{"compound": "high quartz (silicon dioxide)", "method": "r2SCAN", "CBM effective mass [m_0]": 0.52, "experiment": "SiO2 (amorphous): electron mass = 0.5 m_e (film, tunnelling effective mass, thermally grown thin oxide, Fowler-Nordheim tunnelling)"}